With r2SCAN+U, we obtain for CrLiHP$_{2}$O$_{7}$ in No. 2 a net spin moment of 0.00 Bohr magnetons per atom.
With r2SCAN+rVV10, we obtain for Mo$_{4}$MnCoNiB$_{7}$N$_{7}$SeS$_{7}$Br$_{3}$Cl$_{3}$ in No. 143 (remark: the magnetic order is undecided) a net spin moment of 0.00 Bohr magnetons per atom.
Calculations on Zn$_{3}$BN$_{3}$ in No. 198 with r²SCAN yield a net spin moment of 0.00 Bohr magnetons per atom.
Calculations on Co13Pt3 in R3m with r²SCAN yield a net spin moment of 1.60 Bohr magnetons per atom.
With r2SCAN+rVV10, we obtain for RhCoFeSbAs$_{4}$ in No. 14 a net spin moment of 0.00 Bohr magnetons per atom.
With r²SCAN, we obtain for rhombohedral Cr$_{2}$S$_{3}$ (remark: the magnetic order is undecided) a net spin moment of 0.00 Bohr magnetons per atom.
With r²SCAN, we obtain for ScCaCF in No. 12 a net spin moment of 0.00 Bohr magnetons per atom.
Calculations on Mn$_{2}$Sr$_{3}$Sb$_{2}$Te$_{2}$ in No. 166 with r2SCAN+rVV10 yield a net spin moment of 0.00 Bohr magnetons per atom.